Crystal	System	Theory	Remark	Result
disordered RuO2/Ru(0001) with 3.8 OH nm⁻², a stand-in for ruthenium's native oxide	reaction O-H* + Hf(NMe2)4 → O-Hf(NMe2)3* + HNMe2 (Hf(NMe2)4 = tetrakis(dimethylamido)hafnium) at a full inhibitor layer of 3-hexyne (bound by hexyne → C6H10*; 0.6 per nm²), 1.57 nm² cell, gas at 10 Pa	transition-state theory on rev-vdW-DF2//r2SCAN+rVV10	not checked against measurements; an unconfirmed saddle; its electronic state is in doubt; one patch of a glass that a learned potential made; the separated products may be too high; with estimated vibrations	base-10 logarithm of the per-site net rate in s⁻¹ at 150 °C, assuming no competing reactions 4.1; base-10 logarithm of the per-site net rate in s⁻¹ at 250 °C, assuming no competing reactions 4.1; base-10 logarithm of the per-site net rate in s⁻¹ at 350 °C, assuming no competing reactions 4.0
W-terminated WC(0001), bare	reaction [C6H5N]H* + HfCl4 → [C6H5N]HfCl3* + HCl at a full inhibitor layer of aniline (bound by aniline → C6H6N* + ½ H2; 3.4 per nm²), 0.88 nm² cell, gas at 10 Pa	transition-state theory on optB88-vdW//r2SCAN+rVV10	not checked against measurements; from a constrained structure, not a true saddle; the layer has a lower form; the products lie above the transition state; with estimated vibrations	base-10 logarithm of the per-site net rate in s⁻¹ at 150 °C, assuming no competing reactions -4.8; base-10 logarithm of the per-site net rate in s⁻¹ at 250 °C, assuming no competing reactions -4.0; base-10 logarithm of the per-site net rate in s⁻¹ at 350 °C, assuming no competing reactions -3.4
NH2/OH/NH-terminated amorphous Si2N2O (1.7, 3.4 and 3.4 groups/nm², respectively)	reaction O-H* + Ru(PhEt)(Et-chd) → O-Ru(PhEt)(Et-chd·H)* (Ru(PhEt)(Et-chd) = (1-ethyl-1,4-cyclohexadiene)(ethylbenzene)ruthenium), 1.18 nm² cell, gas at 10 Pa	transition-state theory on optB88-vdW//r2SCAN+rVV10	r2SCAN+rVV10 missed its lab check on sticking probabilities; a lower path may exist; its edge-sharing tetrahedra may be unusually reactive; one patch of a glass that a learned potential made; the product can fall back, so it assumes a further step that takes 1 s; the slab has a lower form	base-10 logarithm of the per-site net rate in s⁻¹ at 150 °C, assuming no competing reactions -9.8; base-10 logarithm of the per-site net rate in s⁻¹ at 250 °C, assuming no competing reactions -11.0; base-10 logarithm of the per-site net rate in s⁻¹ at 350 °C, assuming no competing reactions -11.9; base-10 logarithm of the per-site net rate in s⁻¹ at 450 °C, assuming no competing reactions -12.4
amorphous HfO2 with 6.7×10¹⁴ OH/cm²	reaction O-H* + HfCl4 → O-HfCl3* + HCl at a full inhibitor layer of dichlorodimethylsilane (bound by SiMe2Cl2 + H* → SiC2H6Cl* + HCl; 3.3 per nm²), 1.19 nm² cell, gas at 10 Pa	transition-state theory on HSE06-D3(BJ)//r2SCAN+rVV10	not checked against measurements; one patch of a glass that a learned potential made; with estimated vibrations	base-10 logarithm of the per-site net rate in s⁻¹ at 150 °C, assuming no competing reactions -15.6; base-10 logarithm of the per-site net rate in s⁻¹ at 250 °C, assuming no competing reactions -12.8; base-10 logarithm of the per-site net rate in s⁻¹ at 350 °C, assuming no competing reactions -11.0
clean TiN(100)	reaction Ru(EtCp)2 → C14H17Ru* + H* (by C-H scission, on the surface's metal atoms; Ru(EtCp)2 = bis(ethylcyclopentadienyl)ruthenium) at a full inhibitor layer of (dimethylamino)dimethyl(octyl)silane (bound by SiMe2(nOct)(NMe2) → SiC12H28N* + ½ H2; 1.1 per nm²), less one molecule per cell,, 1.78 nm² cell, gas at 10 Pa	transition-state theory on r2SCAN+rVV10	not checked against measurements; assumes that the H is carried off; its electronic state is in doubt; with estimated vibrations	base-10 logarithm of the per-site net rate in s⁻¹ at 150 °C, assuming no competing reactions -3.4; base-10 logarithm of the per-site net rate in s⁻¹ at 250 °C, assuming no competing reactions -2.7; base-10 logarithm of the per-site net rate in s⁻¹ at 350 °C, assuming no competing reactions -2.4
wurtzite CoO(0001) with 5.7 bridging OH per nm² (a model of cobalt's native oxide)	reaction O-[C6H11]* + MoO2Cl2 → O-MoOCl2(O[C6H11])* at a full inhibitor layer of 3-hexyne (bound by hexyne + H* → C6H11*; 2.8 per nm²), 1.40 nm² cell, gas at 10 Pa	transition-state theory on HSE06-D3(BJ)//r2SCAN+rVV10	not checked against measurements; an unconfirmed saddle; its electronic state is in doubt; the product can fall back, so it assumes a further step that takes 1 s; with estimated vibrations	base-10 logarithm of the per-site net rate in s⁻¹ at 250 °C, assuming no competing reactions -11.3; base-10 logarithm of the per-site net rate in s⁻¹ at 400 °C, assuming no competing reactions -11.3; base-10 logarithm of the per-site net rate in s⁻¹ at 550 °C, assuming no competing reactions -11.6
clean (0001) facet of Ru	reaction HfCl4 → HfCl3* + Cl* at a full inhibitor layer of 1-octanethiol (bound by OctSH → C8H17S* + ½ H2; 5.7 per nm²), less one molecule per cell,, 1.57 nm² cell, gas at 10 Pa	transition-state theory on optB88-vdW//r2SCAN+rVV10	not checked against measurements; from a constrained structure, not a true saddle; the reference layer relaxed to a lower form; the top may be a constrained point on the way into the layer; with estimated vibrations	base-10 logarithm of the per-site net rate in s⁻¹ at 150 °C, assuming no competing reactions -13.2; base-10 logarithm of the per-site net rate in s⁻¹ at 250 °C, assuming no competing reactions -10.8; base-10 logarithm of the per-site net rate in s⁻¹ at 350 °C, assuming no competing reactions -9.1
amorphous MoO3 with 4.1 OH per nm² (a model of molybdenum's native oxide)	reaction O-[C6H11]* + Hf(NMe2)4 → O-Hf(NMe2)3* + [C6H11]NMe2 (Hf(NMe2)4 = tetrakis(dimethylamido)hafnium) at a full inhibitor layer of 3-hexyne (bound by hexyne + H* → C6H11*; 2.7 per nm²), 1.46 nm² cell, gas at 10 Pa	transition-state theory on HSE06-D3(BJ)//r2SCAN+rVV10	not checked against measurements; a higher saddle may lie on the way; a structure isn't fully relaxed; from a constrained structure, not a true saddle; its electronic state is in doubt; one patch of a glass that a learned potential made; other bonds change too; the true top may be higher; with estimated vibrations	base-10 logarithm of the per-site net rate in s⁻¹ at 150 °C, assuming no competing reactions 4.1; base-10 logarithm of the per-site net rate in s⁻¹ at 250 °C, assuming no competing reactions 4.1
W(110)-(2×1)-O (0.5 ML, threefold hollow sites)	reaction Mo(CO)6 → Mo(CO)5* + CO*, 1.13 nm² cell, gas at 10 Pa	transition-state theory on r2SCAN+rVV10	this method missed its lab check on sticking probabilities; a bond of the adsorbed molecule is much longer than in the gas; the product can fall back, so it assumes a further step that takes 1 s	base-10 logarithm of the per-site net rate in s⁻¹ at 150 °C, assuming no competing reactions 1.3; base-10 logarithm of the per-site net rate in s⁻¹ at 250 °C, assuming no competing reactions -1.8; base-10 logarithm of the per-site net rate in s⁻¹ at 350 °C, assuming no competing reactions -3.8; base-10 logarithm of the per-site net rate in s⁻¹ at 450 °C, assuming no competing reactions -5.3
(0001) surface of β-Si3N4 bearing 6.0 Si-H bonds and 6.0 NH groups per square nanometer	reaction Si-H* + MoF6 → Si-F* + MoHF5, 1.50 nm² cell, gas at 10 Pa	transition-state theory on r2SCAN+rVV10	this method missed its lab check on sticking probabilities; includes a rearrangement of the surface; the adsorbed molecule has a nearly broken bond	base-10 logarithm of the per-site net rate in s⁻¹ at 150 °C, assuming no competing reactions -13.6; base-10 logarithm of the per-site net rate in s⁻¹ at 250 °C, assuming no competing reactions -8.9; base-10 logarithm of the per-site net rate in s⁻¹ at 350 °C, assuming no competing reactions -5.6; base-10 logarithm of the per-site net rate in s⁻¹ at 450 °C, assuming no competing reactions -3.3
hydroxylated rutile SnO2(110) carrying 4.7 terminal OH per nm² and 4.7 bridging OH per nm²	reaction Ru(tmm)(CO)3 → Ru(tmm)(CO)2* + CO (Ru(tmm)(CO)3 = tricarbonyl(trimethylenemethane)ruthenium), 1.29 nm² cell, gas at 10 Pa	transition-state theory on optB88-vdW//r2SCAN+rVV10	r2SCAN+rVV10 missed its lab check on sticking probabilities; sensitive to the slab's thickness; with estimated vibrations	base-10 logarithm of the per-site net rate in s⁻¹ at 150 °C, assuming no competing reactions -11.1; base-10 logarithm of the per-site net rate in s⁻¹ at 250 °C, assuming no competing reactions -8.9; base-10 logarithm of the per-site net rate in s⁻¹ at 350 °C, assuming no competing reactions -7.4; base-10 logarithm of the per-site net rate in s⁻¹ at 450 °C, assuming no competing reactions -6.3
clean (111) facet of Cu	reaction Ru(PhEt)(Et-chd) → Ru(PhEt)* + Et-chd* (Ru(PhEt)(Et-chd) = (1-ethyl-1,4-cyclohexadiene)(ethylbenzene)ruthenium) at a full inhibitor layer of acetylacetone (enol) (bound by Hacac → C5H7O2* + ½ H2; 2.7 per nm²), 1.48 nm² cell, gas at 10 Pa	transition-state theory on r2SCAN+rVV10	not checked against measurements; a by-product's leaving isn't counted; a spectator ligand has slipped on or left its metal; an unconfirmed saddle; the inhibitors move aside, over an unknown barrier; with estimated vibrations	base-10 logarithm of the per-site net rate in s⁻¹ at 150 °C, assuming no competing reactions -20.9; base-10 logarithm of the per-site net rate in s⁻¹ at 250 °C, assuming no competing reactions -16.8; base-10 logarithm of the per-site net rate in s⁻¹ at 350 °C, assuming no competing reactions -14.0